| compound | space group | case | method | remark | result |
|---|---|---|---|---|---|
| non-crystalline In–Ga–Zn oxide with [In]:[Ga]:[Zn] = 4:2:3 | - | O atom (bonded to 2 In, 1 Ga and 1 Zn; 3.41 Å from the defect) at interstitial H (charge -1; as a hydroxyl; nearest metals Zn at 2.5 Å, In at 2.7 Å, In at 2.7 Å, In at 2.9 Å and Ga at 3.1 Å) | LAK on r2SCAN geometries | such values missed their lab check; a learned potential made the glass; it may ionize in a larger cell; metals trap two of the electrons, and in HSE06 such forms are almost never as stable as charge +1 | ¹⁷O quadrupole coupling C_Q (eQV_zz/h) -2.70 MHz |
| wurtzite-phase Al0.67Sc0.33N (0001) layer between two grounded Ta-terminated TaC (111) contacts | - | single-domain film of 8 cation layers, zigzag-chain ordering of the minority cation, abrupt interfaces, rocksalt TaC coherently strained to the film | TASK on r2SCAN+rVV10 geometries | the same calculation in r2SCAN+rVV10 missed its lab check; carriers spilled into the film in r2SCAN+rVV10, so barriers and fields reflect a pinned band edge, not the interface; includes any change in the interface's bonding | switching-induced shift of the electron injection barrier (P away from minus toward the electrode) 1.33 eV |
| a 2-atom W cluster on monolayer 1T-HfS2 | - | unreacted with the surface | rev-vdW-DF2 | the same calculation in r2SCAN+rVV10 missed its lab check; rests on an intact structure that is metastable against reacting with the surface | energy of the heaped or upright form less the flat-lying form 0.76 eV |
| gas-phase reaction Al(CH3)3 + Si(OH)(OSiH3)3 → Al(CH3)2(OH) + Si(CH3)(OSiH3)3 | - | second reactant: a molecular model of a lone silanol; surface modeled: silica | transition-state theory with Eckart tunneling on ωB97M-V//ωB97X-D3(BJ) | not checked against measurements | decadic logarithm of the fraction of reactive collisions in the infinite-pressure limit at 100 °C -10.3; decadic logarithm of the fraction of reactive collisions in the infinite-pressure limit at 200 °C -9.7; decadic logarithm of the fraction of reactive collisions in the infinite-pressure limit at 300 °C -9.2; decadic logarithm of the fraction of reactive collisions in the infinite-pressure limit at 400 °C -8.9 |
| the gas-phase dissociative electron attachment e⁻ + W(CO)3 → W(CO)2⁻ + CO | - | - | CCSD(T)//ωB97X-D3(BJ) | not checked against measurements | thermochemical threshold at 0 K 0.98 eV |
| amorphous Ta2O5 surface with an OH density of 4.7 nm⁻² | - | trichloro(cyclopentadienyl)hafnium adsorbed, 1.27 nm² periodic slab model | transition-state theory on HSE06-D3(BJ)//r2SCAN+rVV10 | not checked against measurements; includes a surface proton's move; one patch of a glass that a learned potential made; the slab has a lower form | Arrhenius E_des for intact molecular desorption at 250 °C 2.10 eV; log10 of the rate coefficient for molecular desorption in s⁻¹ at 150 °C -6.2; log10 of the rate coefficient for molecular desorption in s⁻¹ at 250 °C -1.4; log10 of the rate coefficient for molecular desorption in s⁻¹ at 350 °C 1.8; log10 of the rate coefficient for molecular desorption in s⁻¹ at 450 °C 4.1 |
| amorphous In-Ga-Zn oxide (In:Ga:Zn = 3:1:2) | - | O atom (bonded to 4 In; 3.05 Å from the defect) at an O vacancy holding one H (charge -1; as H on metal; the missing O was bonded to 2 In, 1 Ga and 1 Zn; nearest metals Zn at 1.9 Å, Ga at 2.0 Å, In at 2.1 Å, In at 2.4 Å and Ga at 3.4 Å) | r²SCAN | not checked against measurements; a learned potential made the glass; it may ionize in a larger cell; metals trap two of the electrons, and in HSE06 such forms are almost never as stable as charge +1; without the cell's charged background, about 0.2 eV higher per unit of positive charge; with the core hole its sign may differ | O 1s binding energy shift in the initial-state approximation, relative to the O mean in the pristine film 0.18 eV; initial-state ΔBE(O 1s) vs. the same atom without the defect -0.16 eV |
| zinc-blende CdS | - | Cd-site Zr | HSE | - | E_ZPL (hole capture, initial charge +1) 1.92 eV; relaxation energy for hole capture in charge state +1 0.42 eV; average phonon energy for hole capture in charge state +1 34 meV; lower bound on the electron–phonon coupling strength (Huang–Rhys S) for hole capture at defect charge +1 12.5; classical barrier ΔEb for non-radiative hole capture in the +1 charge state 1.32 eV; Eem (radiative h⁺ capture, initial charge +1) 1.50 eV |
| β-Si3N4 | P63/m | Si-site Pb, best-case growth conditions for incorporation, μ_Pb = 0 eV and μ_Si = -1.6 eV with the elemental standard states as zero | r2SCAN with HSE06 band edges | not converged with the cell's size; an unsure finite-size correction; not checked against measurements | formation energy at the VBM for charge state -3 18.11 eV; formation energy at the VBM for charge state -4 23.70 eV |
| ZnGaInO4 | P2/m | defect pair of Ga-site Si and O-site N, Ga and Zn ordered in rows, charge +1, spin 1/2, on the O site with 2 Ga and 2 Zn at a mean 2.03 Å, about C1 symmetry, nucleus: In with 6 O at 2.13 to 2.28 Å, 3.26 Å from the atom with the most spin | r2SCAN on HSE06 geometries | - | Voronoi spin population of the atom -0.002 electrons |
| Si | - | defect pair of substitutional In and substitutional Al, charge -1, spin 1/2, about C3v symmetry, nucleus: Si with 4 Si at 2.35 to 2.36 Å, 5.81 Å from the atom with the most spin, mean of 3 alike | HSE | the isotropic part lacks core polarization | ²⁹Si Fermi contact term -9.03 MHz; axial spin-dipolar term b of the ²⁹Si A-tensor (A∥ = a_iso + 2b) -1.57 MHz |
| aqueous conversion of [Ce(HO2)2(OH)(H2O)4] (roughly square antiprismatic, doublet, ligand bound by 2 O and 1 OH, protonated at O and coordinated O) to [Ce(HO2)2(OH)(H2O)] (trigonal prismatic, doublet, ligand bound by 2 O and 2 OH, protonated at coordinated O ×2) | - | balanced by liquid water; ligand, in any protonation state: peroxide | LC-ωPBE-D3(BJ)/SMD//B3LYP-D4 with no outer waters | not checked against measurements | standard Gibbs energy change (ΔG°, 25 °C) -27.1 kJ/mol |
| amorphous SiO2 surface with an OH density of 4.1 nm⁻² | - | reaction O-H* + Hf(NEtMe)4 → O-Hf(NEtMe)3* + HNEtMe (Hf(NEtMe)4 = tetrakis(ethylmethylamido)hafnium) at a full inhibitor layer of acetic acid (bound by AcOH + OH* → C2H3O2* + H2O; 3.4 per nm²), less one molecule per cell,, at a gas pressure of 10 Pa, in a 1.45 nm² simulation cell | transition-state theory on optB88-vdW//r2SCAN+rVV10 | not checked against measurements; from a constrained structure, not a true saddle; one patch of a glass that a learned potential made; the separated products may be too high; the slab has a lower form; with estimated vibrations | log10 of the site-normalized net reaction rate in s⁻¹ at 150 °C, with competing channels neglected 4.1; log10 of the site-normalized net reaction rate in s⁻¹ at 250 °C, with competing channels neglected 3.0; log10 of the site-normalized net reaction rate in s⁻¹ at 350 °C, with competing channels neglected 1.3 |
| neutral Fe atom interacting with a neutral I atom in vacuum | - | lowest-energy electronic solution found, vs. two non-interacting atoms | scalar-relativistic ωB97M-V | not checked against measurements | interaction energy ΔE_int at 1.3 Å 44.56 eV; interaction energy ΔE_int at 1.4 Å 28.36 eV; interaction energy ΔE_int at 1.5 Å 17.71 eV; interaction energy ΔE_int at 1.6 Å 10.63 eV; interaction energy ΔE_int at 1.8 Å 2.707 eV; interaction energy ΔE_int at 2 Å -0.765 eV |
| RhSi | P213 | free-standing [100] NW (diameter 0.59 nm), longitudinal transport at 300 K, one 10-atom Rh5Si5 unit per period | r²SCAN | not checked against measurements; partly reconstructed from the ideal cut | conductance in the ballistic limit (Fermi energy shifted by -0.2 eV) 1.35 G₀; conductance in the ballistic limit (Fermi energy shifted by -0.1 eV) 1.01 G₀; conductance in the ballistic limit (Fermi energy shifted by +0.1 eV) 1.00 G₀; conductance in the ballistic limit (Fermi energy shifted by +0.2 eV) 1.01 G₀ |
| amorphous HfO2 surface with an OH density of 6.7 nm⁻² | - | reaction Ru(chd)(CO)3 → Ru(chd)(CO)2* + CO (Ru(chd)(CO)3 = tricarbonyl(1,3-cyclohexadiene)ruthenium), 1.19 nm² periodic slab model | HSE06-D3(BJ)//r2SCAN+rVV10 | r2SCAN+rVV10 missed its lab check on barriers; one patch of a glass that a learned potential made | activation energy from the adsorbed state 1.64 eV; transition-state energy relative to the separated reactants 0.38 eV |
| the reaction MoO2F2* → MoOF2* + O* on Mo(110) precovered with 23.2 B per nm² | - | 1.12 nm² cell | rev-vdW-DF2 | this method missed its lab check on clean surfaces' barriers; the clean surface was searched harder than the layer | ETS(covered) − ETS(clean), both relative to the gas phase 2.76 eV |
| Hf0.5Zr0.5O2:Ce (12.5 cat%) in the monoclinic P21/c phase | - | stress-free, Hf14Zr14Ce4O64 SQS supercell, one configuration | r2SCAN+rVV10 | not checked against measurements | energy difference from the polar Pca2_1 phase, E − E(Pca2_1) -10.3 meV per formula unit |
| gas-phase dissociative ionization e⁻ + SnH3(OSiMe3) → SnH2(OSiMe3)⁺ (rearranged) + H + 2 e⁻ | - | - | r2SCAN-D4//ωB97X-D3(BJ) | not checked against measurements | thermochemical threshold at 0 K 9.52 eV |
| reaction Ir(acac)2* + O* → Ir(acac)* + CH3C(O)2CHC(CH3)O* on Ir(211) | - | acac: acetylacetonate | rev-vdW-DF2 | this method puts whole depositions too far uphill | ΔEr (each adsorbed species calculated separately) 0.73 eV |
| CF2 on clean Pd(111) | - | non-dissociative adsorption, θ = 0.95 nm⁻² | r2SCAN+rVV10 | this method missed its lab check | E_ads (negative for stable adsorption) -2.88 eV |
| cyclo[C(CH2CH3)CH2CH2CHCHCH] adsorbed on Ru(10-15) | - | - | rev-vdW-DF2 | - | ΔE_ZPE,ads -0.04 eV; net adsorbate charge (Bader partitioning of the electron density) -0.26 e; ΔΦ (after minus before adsorption) at one adsorbate per 1.35 nm² -0.71 eV; top harmonic vibrational frequency of the adsorbed species 3055 1/cm |
| gas-phase reaction MoO2(OEt)2 → MoO2(OEt) + OEt | - | - | a collision-limit estimate on PBE0-D3(BJ) | not checked against measurements | upper limit of log10 k∞ (k∞ in s⁻¹) at 200 °C -22.6; upper limit of log10 k∞ (k∞ in s⁻¹) at 300 °C -15.1; upper limit of log10 k∞ (k∞ in s⁻¹) at 400 °C -9.8 |
| neutral Ir atom interacting with a neutral Au atom in vacuum | - | lowest-energy electronic solution found, vs. two non-interacting atoms | scalar-relativistic CCSD(T) | not checked against measurements | interaction energy ΔE_int at 0.45 Å 7969.6 eV; interaction energy ΔE_int at 1 Å 334.0 eV; interaction energy ΔE_int at 1.1 Å 208.0 eV |